With DFT-r2SCAN, we obtain for migration of the Al$_{Ga}$–V$_{Ga}$ pair in wurtzite gallium nitride (space group P6$_{3}$mc, No. 186) (path: the lowest for long-range travel within one plane, charge -3) (remark: not checked against measurements) a migration energy ΔE$_{m}$ of 2.25 eV.
Calculations on the gas-phase reaction Zr(CH3O)(MeCp)2(CH3) → Zr(HCHO)(MeCp)2 + CH4 with rev-vdW-DF2//PBE0-D3(BJ) (remark: the same calculation in ωB97M-V missed its lab check on main-group barriers) yield an enthalpy of activation at 298 K for a single step of 115.3 kJ/mol.
Calculations on scission of surface-bound C$_{2}$H$_{5}$ into surface-bound CH$_{3}$ and CH$_{2}$ on the Al/Co termination of CoAl(110) with r2SCAN+rVV10//rev-vdW-DF2 (remark: not checked against measurements; the slab's lower magnetic state isn't used) yield a ΔE of reaction with adsorbates at infinite separation of -0.18 eV.
Calculations on Cu(P(CH3)3)(acac) adsorbed on Cu(111) (acac: acetylacetonate) with rev-vdW-DF2 (remark: this method missed its lab check) yield a surface binding energy of the adsorbate, E$_{b}$ (negative if bound) of -1.80 eV and an E$_{f}$ [Cu(s)/CH$_{4}$(g)/H$_{2}$O(g)/PH$_{3}$(g)/H$_{2}$(g) references] of 5.21 eV.
Calculations on solid Pt(C10H5F7NO)2 (C10H5F7NO has SMILES [O-]C(=Cc1ccccn1)C(F)(F)C(F)(F)C(F)(F)F) (molecular crystal, space group P21/c, 2 formula units per primitive cell, hypothetical packing copied from the Pd analogue) with rev-vdW-DF2 yield a dens. of 2.381 g/cm^3 and a unit cell dimension along the unique axis of 5.846 angstrom.
With DFT-HSE06, we obtain for C on Se's site in monoclinic As2Se3 (space group P21/c) (on the 4e site with 2 As neighbours at a mean 2.41 Å, with the pure elements as reservoirs) (remark: a lower state may be missing; not checked against measurements) an E$_{form}$ (E$_{F}$ at midgap) of 2.93 eV, a most stable charge state with the Fermi level at midgap of 0.00 e, a defect formation energy at the valence band maximum (q = 0) of 2.93 eV and a defect formation energy at the valence band maximum (q = -2) of 6.30 eV.
Calculations on a 5-atom Ta cluster on Ti(0001) (unreacted with the surface) with RPBE (remark: the same calculation in r2SCAN+rVV10 missed its lab check; the slab's magnetism may be an artefact) yield an energy of the heaped or upright form less the flat-lying form of 1.25 eV.
Calculations on interstitial Ni in Al3Ni (space group Pnma) with RPBE + defect scattering theory (remark: not checked against measurements) yield an isotropic average of the dilute-limit defect resistivity per at.% of 9.89 μΩ cm per at.%.
With ωB97M-V/SMD//B3LYP-D4, we obtain for the second intermediate in the aqueous cleavage of the Si-O bond of Si(OSiH3)(OH)2-OH (a cluster model of SiO2) by HF2⁻ (3 further explicit waters, etchant at 1 mol/L, associative path; at this point: adduct) a Wiberg bond index (WBI) for the Si-O bond to the departing group of 0.46, an IAO partial charge of the central Si of 1.92 e, an intrinsic atomic orbital (IAO) charge of the departing oxygen of -0.76 e and a new-bond Si–F Wiberg index of 0.48.
With r2SCAN on HSE06 geometries, we obtain for Co on Ga's site in beta-Ga2O3 (space group C2/m) (charge +1, spin 1/2, on the Ga site with 6 O at a mean 2.00 Å, about Cs symmetry, nucleus: Ga with 4 O at 1.83 to 1.91 Å, 3.4 Å from the atom with the most spin, mean of 2 alike) a ⁶⁹Ga quadrupolar coupling constant C$_{Q}$ of 20.5 MHz and a N↑ − N↓ in the atom's Voronoi cell of 0.001 electrons.
Calculations on C on Al's site in α-Al2O3 (space group R-3c) (charge +2, spin 1/2, about C1 symmetry, nucleus: Al with 5 O at 1.80 to 1.93 Å, 1.88 Å from the atom with the most spin) with PBEsol on HSE06 geometries (remark: the isotropic part lacks core polarization) yield a ²⁷Al isotropic hyperfine coupling constant of -14.9 MHz and a ²⁷Al dipolar hyperfine coupling b (A$_{∥}$ = a$_{iso}$ + 2b) of 0.79 MHz.
Calculations on the reaction AlMe2(OiPr) → AlMe(OiPr)* + Me* (AlMe2(OiPr) = isopropoxodimethylaluminium) at a full inhibitor layer of acetic acid (bound by AcOH → C2H3O2* + ½ H2; 7.6 per nm²), less one molecule per cell, on clean Ru(0001) (cell footprint 1.57 nm²) with rev-vdW-DF2//r2SCAN+rVV10 (remark: not checked against measurements) yield an energy change of reaction from isolated reactants to adsorbed products of -1.46 eV.
Calculations on the (2 0 1) surface plane of cobalt monosilicide (CoSi) (space group P2$_{1}$3, No. 198) (outer planes as cut: Si/Si/Si/Si at depths of 0.0/0.3/0.6/0.9 Å) with optB88-vdW//rev-vdW-DF2 (remark: not checked against measurements) yield a work function φ of 4.8 eV. In the lab, CoSi (P213) shows a work function of 4.87 eV (polycrystal).
Calculations on an O atom (bonded to 1 Ga and 2 Zn at 1.84 to 1.94 Å) in a-In–Ga–Zn–O with cation ratio In:Ga:Zn = 1:1:4 (undefected host, quenched structure no. 4) with DFT-r2SCAN (remark: such values missed their lab check; a learned potential made the glass) yield a ¹⁷O C_Q of 1.75 MHz and an asymmetry parameter η of the electric field gradient tensor of 0.57.
Calculations on a vacancy on the Sr sublattice in tetragonal strontium titanate (charge -1, spin 1/2, about C1 symmetry, nucleus: O with 2 Ti at 1.88 to 2.07 Å and 2 Sr at 2.65 to 2.71 Å, 2.74 Å from the atom with the most spin, mean of 2 alike) with PBEsol on HSE06 geometries (remark: this charge is never the stable one; some of the distortion may be the host's own) yield an isotropic ¹⁷O hyperfine constant A$_{iso}$ of -1.99 MHz, an anisotropic ¹⁷O hyperfine coupling constant b (A∥ = a + 2b) of -5.80 MHz and a N↑ − N↓ in the atom's Voronoi cell of 0.037 electrons.
With r2SCAN+rVV10, we obtain for the reaction Si-N + HCl → Si-Cl + H-N of one molecule with one Si-N bond in hydrogenated amorphous silicon carbonitride (SiCN:H) with 39% H (modelled as Si36N22C28H54) (at one 1.79 Å bond picked for a low product and as typical, with the attacked Si bonded to 4 N, and the leaving N to 3 Si at angles of 112° and 127° to the bond) (remark: the glass is a bond-switching model; the highest of 3 saddles; a higher saddle may lie on the way) a ZPE of the transition state minus that of the free gas and the empty glass of 0.00 eV.
Calculations on adsorbed SiCl$_{2}$ on W(110) with detailed balance with unit sticking on rev-vdW-DF2 (remark: this method missed its lab check on binding energies; some starts fell apart, so it may be short-lived) yield a log10 of the thermal desorption rate constant k$_{des}$ in s⁻¹ at 200 °C of -14.9, a log10 of the thermal desorption rate constant k$_{des}$ in s⁻¹ at 300 °C of -9.4 and a log10 of the thermal desorption rate constant k$_{des}$ in s⁻¹ at 400 °C of -5.5.
With transition-state theory on r2SCAN+rVV10, we obtain for the reaction [C4H9O3P]H* + HfCp2Me2 → [C4H9O3P]Hf(C5H5)2Me* + CH4 (HfCp2Me2 = bis(cyclopentadienyl)dimethylhafnium) at a full inhibitor layer of butylphosphonic acid (bound by BuPO3H2 + OH* → PC4H10O3* + H2O; 3.4 per nm²), less one molecule per cell, on a-SiO$_{2}$ with an OH site density of 4.1 sites/nm² (surface cell area 1.45 nm², p = 10 Pa) (remark: not checked against measurements; one patch of a glass that a learned potential made; the slab has a lower form; with estimated vibrations) a log10 of the net rate per site in s⁻¹ at 150 °C, ignoring competing reactions of -1.5, a log10 of the net rate per site in s⁻¹ at 250 °C, ignoring competing reactions of -1.6 and a log10 of the net rate per site in s⁻¹ at 350 °C, ignoring competing reactions of -1.7.
Calculations on rutile TiO2 with 1 Al for Ti and 1 interstitial H in 8 formula units (lowest arrangement found, (001) film at +2% biaxial strain, space group P1, the ideal rutile cell's axes a ≤ b) with PBEsol on r2SCAN+rVV10 geometries (remark: not checked against measurements) yield a mean O Born charge Z* parallel to a of -2.65 e, a mean Born charge of oxygen in the b direction of -2.71 e, an average c-axis Born charge of oxygen of -3.30 e, a mean H Born charge Z* parallel to a of 0.70 e, a mean Born charge of hydrogen in the b direction of 0.58 e and an average c-axis Born charge of hydrogen of 0.47 e.
With DD-PBE0 on r2SCAN+rVV10 geometries, we obtain for a rutile TiO$_{2}$ supercell (8 formula units) containing 1 oxygen vacancy and 1 Mg substituting for Ti (lowest-energy configuration found, (110) film under 0% biaxial strain, space group Cm) (remark: not checked against measurements; for one orientation of the dopants) a calculated band-gap energy of 3.6 eV.
Calculations on Ca2Os3B5 (space group C2) (r2SCAN structure, axes b < c < a) with r2SCAN + Boltzmann transport with a constant relaxation time (remark: this method missed its lab check on Hall coefficients for a constant mean free path; the mean Hall coefficient's sign depends on the scattering that is assumed) yield a 295 K ordinary Hall coeff. (low field, avg. over directions, − for electrons, + for holes) of 0.175 ×10⁻¹⁰ m³/C.
Calculations on the reaction cyclo[CH2CH2CH2CH2CH]* → cyclo[CH2CH2CH2CHCH]* + H* on Si-terminated C49-TiSi2(021) (axes a < c < b) with RPBE//rev-vdW-DF2 (remark: not checked against measurements) yield a ΔE of reaction with adsorbates at infinite separation of 0.28 eV.
With HSE06 ΔSCF, we obtain for an O atom (bonded to 2 Si at 1.64 to 1.68 Å and 1 Hf at 2.54 Å; 0.9 Å into the amorphous SiO2 from the SiO2/HfO2 interface nearest the channel's lower face) in a stack of (001) silicon with HfO$_{2}$ over an interlayer of SiO$_{2}$ (remark: atoms' shifts narrowly missed their lab check; one small model of the interface) a ΔBE(O 1s) vs. the interior mean of the a-SiO$_{2}$ on the channel's top surface of 0.73 eV.
With r2SCAN+rVV10 on rev-vdW-DF2 geometries, we obtain for an ordered monolayer of the sulfonic acid C12H26O3S (R-SO3H → RSO3* + ½ H2, R = dodecyl) on bare Co(0001) (3.81 molecules per nm², 1 per cell) (remark: this kind of calculation missed its lab check; such changes were mostly too negative) a ΔWF upon coating of -0.58 eV.
With rev-vdW-DF2, we obtain for substitutional In on the Sn site in freestanding SnO monolayer (remark: not checked against measurements) a formation enthalpy of the neutral defect relative to solid In and α-Sn of 0.95 eV.
Calculations on randomly placed P atoms on Al sites in Al (space group Fm-3m) (12.0 per 100 lattice sites, atoms at rest, averaged over directions) with LDA + Kubo-Greenwood on PBEsol geometries (remark: not checked against measurements) yield a residual resistivity ρ$_{0}$ of 25.8 micro-ohm cm and a residual resistivity per unit defect concentration of 2.1 μΩ cm per % of sites.
With HISS, we obtain for a near-interface Ga dangling bond backed by three N, SiO$_{2}$ on the polar faces of GaN (interface 1 (SiO$_{2}$ on Ga-polar GaN(0001)), 0.7 Å into the GaN) (remark: one site in one model; shallow levels aren't counted) a thermodynamically stable charge state for E$_{F}$ at the GaN valence band maximum of 1 e and a stable charge q at the GaN conduction-band edge Fermi level position of 0.00 e.
Calculations on the formation of SiH$_{2}$(OH)$_{2}$ and AsH$_{3}$ from H$_{2}$O and SiH$_{2}$(OH)(AsH$_{2}$) in aqueous solution (in pure water, 1 M undissociated molecules, continuum solvation only) with LC-ωPBE-D3(BJ)/SMD//B3LYP-D4 (remark: checked against only a few measurements) yield a Gibbs free energy change for the reaction at 25 °C of -74.6 kJ/mol.
With LAK on r2SCAN geometries, we obtain for an O atom (bonded to 2 In and 1 Ga; 1.68 Å from the defect) at interstitial H (charge +1; as a hydroxyl; nearest metals Zn at 2.4 Å, In at 2.6 Å, Zn at 2.6 Å, Ga at 2.7 Å and In at 2.8 Å) in a-In–Ga–Zn–O with cation ratio In:Ga:Zn = 2:1:1 (remark: such values missed their lab check; a learned potential made the glass; includes a lasting rearrangement of the glass) a ¹⁷O C_Q of 3.85 MHz.
With r2SCAN on r2SCAN+rVV10 geometries, we obtain for a surface Al atom (bonded to 6 Ni and 2 Al, and to O of the adsorbate; 0.2 Å above the adsorbate-free surface's top heavy atom) beside intact adsorbed EtCOOH on bare NiAl(110) (coverage 1.08 per nm²) an Al Bader charge (ground state) of 1.79 e and a Q$_{Bader}$ of Al (final state, incl. core-hole charge) of 0.41 e.
Calculations on the gas-phase reaction Zn(dmae)2 → Zn(dmae) + dmae (dmae: 2-dimethylaminoethoxo) with ωB97M(2)//PBE0-D3(BJ) (remark: not checked against measurements) yield a bond dissociation enthalpy (BDE) at 298 K of 420.1 kJ/mol.
With r2SCAN on r2SCAN+rVV10 geometries, we obtain for the reaction Si-O + HBr → Si-Br + H-O of one molecule with one Si-O bond in porous low-k organosilicate glass (SiCOH) with two methyl groups per three Si atoms (simulated as Si$_{27}$C$_{18}$O$_{45}$H$_{54}$) (averaged over 3 representative bonds) (remark: the same calculation in r2SCAN+rVV10 missed its lab check on reaction energies; the glass is a bond-switching model) a ΔE$_{rxn}$ (vs. free molecule + empty glass, negative = favourable) of 0.51 eV.